{"compound": "(010)-oriented orthorhombic TiSi surface", "space_group": "#65", "system": "8.4 Å film", "method": "DFT-LDA", "mean density of states in a window of roughly ±0.2 eV centred on EF [states/eV per atom]": 0.895}
{"compound": "(110)-oriented cubic Na2S surface", "space_group": "#225", "system": "15.8 Å film", "method": "PBE+D3(BJ)", "valence band maximum below the vacuum level [eV]": 4.6}
{"compound": "tetragonal HfSnO4", "space_group": "#113", "method": "HSE06@PBE", "calculated band gap [eV]": 4.1}
{"compound": "alpha-CdIn2Se4", "system": "neutral antisite In on the Cd sublattice, 28-atom cell", "method": "DFT-LDA", "calculated maximum bandgap in the neighbourhood of the Fermi energy [eV]": 0.635, "calculated occupied-unoccupied gap [eV]": 0.000, "lab value": "undoped CdIn2Se4 (α, P-42m): band gap = 1.51 eV (300 K, indirect, absorption)"}
{"compound": "(100)-oriented tetragonal La2Ni2In surface", "space_group": "#127", "system": "7.5 Å film", "method": "DFT (PBEsol)", "mean NN distance [Å]": 2.574, "geometric slab thickness excluding atomic radii [Å]": 6.474, "minimum nearest-neighbour distance [Å]": 2.426}
{"compound": "orthorhombic Pb2HfTiO6", "space_group": "#38", "system": "neutral antisite Hf on the Pb sublattice, 30-atom cell, from the pure elements", "method": "SevenNet-l3i5+D3(BJ) (machine-learned potential)", "formation enthalpy [eV]": -2.3}
{"compound": "chalcopyrite AgGaSe2", "space_group": "I-42d", "system": "(110) surface, 4.2 Å film", "method": "r2SCAN meta-GGA", "calculated band gap [eV]": 2.7, "lab value": "bulk AgGaSe2 (chalcopyrite, I-42d): band gap = 1.8 eV (298 K)"}
{"compound": "orthorhombic HfZrTi2NbN5", "space_group": "#44", "method": "DFT (PBEsol)", "mean density of states in a window of roughly ±0.4 eV centred on EF [states/eV per atom]": 0.400, "mixing energy relative to HfTi3NbN5 and HfZr3NbN5 in the Imm2 structure [meV per atom]": 19.04}